[LDA] Pt/ZnS(3 ML)/Si(110): n-type SBH = 0.937 eV, log10 of the midgap density of states = 13.12 per eV and cm², work of separation per unit area = 1.44 J/m²
[LDA] CoSi₂ in the type-B orientation on silicon with a substrate doping of 2.5 × 10²⁰ cm⁻³: n-type SBH = 0.381 eV, work of separation per unit area = 3.24 J/m², EF depth into the slab bands = 0.00 eV, log₁₀ ρc (p-type) = -9.01 Ω cm²
[PBE] iridium on the (110) surface of silicon: n-type SBH = 0.707 eV, log10 of the midgap density of states = 14.46 per eV and cm², work of separation per unit area = 6.07 J/m²; vs expt.: Ir on Si: Schottky barrier for electrons 0.93 eV (n-type Si, contact is silicide formed by reaction of the metal)
[LDA] (110) GaP substrate covered with 3 atomic planes of AlP followed by Pt: n-type SBH = 1.71 eV, log10 of the midgap density of states = 13.24 per eV and cm², work of separation per unit area = 2.20 J/m²
[PBE] (110) InP substrate covered with 3 atomic planes of MgSe followed by Pd: n-type SBH = 1.06 eV, log10 of the midgap density of states = 12.80 per eV and cm², work of separation per unit area = 0.936 J/m²
[LDA] Ir on 1-plane BeTe on Si(110): n-type SBH = 0.811 eV, work of separation per unit area = 2.24 J/m², index of interface behavior S = 0.14
[LDA] (110) GaP substrate covered with 2 atomic planes of BeTe followed by Au: n-type SBH = 1.87 eV, log10 of the midgap density of states = 13.48 per eV and cm², work of separation per unit area = 1.48 J/m², index of interface behavior S = 0.31
[PBE] La on 2-plane AlP on GaP(110): n-type SBH = 1.42 eV, log10 of the midgap density of states = 13.48 per eV and cm², work of separation per unit area = 2.07 J/m², index of interface behavior S = 0.11
[PBEsol interface lineup with HSE06 bulk band edges including spin-orbit coupling] Ca-first Sc₃Si₅-on-Si stack (plane 2 Ga occupancy 2/3, N_dop = 3 × 10²⁰ cm⁻³): n-type SBH = 0.741 eV
[r2SCAN] Ag on Ge(110): n-type SBH = 0.850 eV; vs expt.: Ag on Ge: Schottky barrier for electrons 0.54 eV (300 K, n-type, highest reported value)